Computed values

HISS gives a Si dangling bond back-bonded to three O atoms near the interface of SiO2 on Si0.75Ge0.25(110) strained to Si (a-SiO2 side of interface 2, d = 4.3 Å) (remark: one site in one model; shallow levels aren't counted) a stable charge state at the VBM of Si0.75Ge0.25 of 1 e and a q (E_F at Si0.75Ge0.25 CBM) of 0.00 e.